DFT results

We ran DFT-PBE on monoclinic NbTaYLaO8 (P2) ((001) biaxial strain, ε∥ = +1.5%, ε⊥ = 0) and found that its harmonic average of the effective mass of holes over crystal directions is 1.896 m_0, its energy difference ΔE with respect to the unstrained lattice is 5.228 meV per atom and its direction-averaged in-plane stress σip (positive for tension) is 4.031 GPa.
When tetragonal SnSiO4 (I4_1/a) is calculated with revTPSS (remark: doubtful), the harmonic average of the effective mass of holes over crystal directions is 6.178 m_0.
When CdSn2GeO4 (Cm) is calculated with GLLB-SC, the harmonic average of the effective mass of holes over crystal directions is 1.558 m_0.
When a two-dimensional structure of Sn2ZrHfS8 is calculated with WC, the harmonic average of the effective mass of holes over crystal directions is 0.349 m_0.
When rhombohedral Zn5MgO6 (R3) is calculated with DFT-PBEsol, the harmonic average of the effective mass of holes over crystal directions is 0.575 m_0.
When monoclinic Ge3Si3N8 (C2) is calculated with LAK (remark: doubtful), the harmonic average of the effective mass of holes over crystal directions is 1.465 m_0.
We ran revTPSS on cubic NbTaRb2O6 (Fm-3m) (remark: doubtful) and found that its harmonic average of the effective mass of holes over crystal directions is 1.412 m_0.
We ran r²SCAN+rVV10 on monoclinic AlB3N4 (C2/m) ((001) plane strained biaxially by -1%) (remark: doubtful: the cell may not be fully relaxed) and found that its harmonic average of the effective mass of holes over crystal directions is 1.386 m_0 and its energy difference ΔE with respect to the unstrained lattice is 3.871 meV per atom.
When tetragonal ZrHfGe2O8 (I-4m2) is calculated with DFT-PBEsol, the harmonic average of the effective mass of holes over crystal directions is 2.329 m_0.
When MgZr2O5 (Cmcm) is calculated with LDA+U (remark: doubtful), the harmonic average of the effective mass of holes over crystal directions is 1.326 m_0.
When cubic TiMgO3 (Pm-3m) is calculated with AM05 (remark: doubtful), the harmonic average of the effective mass of holes over crystal directions is 1.404 m_0.
When monoclinic Au7NaO4 (C2/m) is calculated with DFT-r2SCAN, the harmonic average of the effective mass of holes over crystal directions is 0.436 m_0.
When cubic InAl3P4 (P-43m) ((001) plane strained biaxially by +1%) is calculated with GLLB-SC, the harmonic average of the effective mass of holes over crystal directions is 0.386 m_0.
When cubic MoCaPb2O6 (Fm-3m) is calculated with DFT-r2SCAN (remark: doubtful), the harmonic average of the effective mass of holes over crystal directions is 1.919 m_0.
When orthorhombic Ti2ZrHfO8 (Pmm2) (+4.5% [001]/[010] shear strain) is calculated with DFT-PBEsol, the harmonic average of the effective mass of holes over crystal directions is 1.753 m_0, the energy difference ΔE with respect to the unstrained lattice is 2.248 meV per atom and the shear stress is 1.314 GPa.
When monoclinic In2GeSiO7 (C2/m) (C2/m ordering, 100% unlike pairs) is calculated with DFT-PBE (remark: doubtful), the harmonic average of the effective mass of holes over crystal directions is 4.872 m_0.
We ran TASK on Zn2HgSeTe2 (I-4m2) and found that its harmonic average of the effective mass of holes over crystal directions is 0.221 m_0.
When tetragonal TiSi3O8 (P-4m2) (+1% [001] uniaxial strain) is calculated with DFT-r2SCAN (remark: doubtful), the harmonic average of the effective mass of holes over crystal directions is 1.560 m_0.
We ran DFT-PBE on orthorhombic CdTlI3 (Cmcm) (remark: doubtful) and found that its harmonic average of the effective mass of holes over crystal directions is 0.953 m_0.
We ran DFT-PBEsol on HfSi3O8 (P3m1) (remark: doubtful) and found that its harmonic average of the effective mass of holes over crystal directions is 1.600 m_0.
When SrTiN2 (P4/nmm) (at 10 GPa) is calculated with DFT-r2SCAN, the harmonic average of the effective mass of holes over crystal directions is 0.396 m_0.
When cubic NiHfSi (F-43m) is calculated with DFT-PBE, the harmonic average of the effective mass of holes over crystal directions is 0.674 m_0, the Hill shear modulus is 87.53 GPa, the Young's modulus (Voigt–Reuss–Hill average) is 220.9 GPa, the elastic constant C11 is 269.2 GPa and the elastic constant C12 is 97.23 GPa.
We ran DFT-PBE on rhombohedral Al3InAs4 (R3m) ((0001) plane strained biaxially by +0.8%) and found that its harmonic average of the effective mass of holes over crystal directions is 0.173 m_0, its energy difference ΔE with respect to the unstrained lattice is 1.324 meV per atom and its direction-averaged in-plane stress σip (positive for tension) is 1.065 GPa.
We ran WC on K2LiLuCl6 (R-3m) and found that its harmonic average of the effective mass of holes over crystal directions is 1.614 m_0.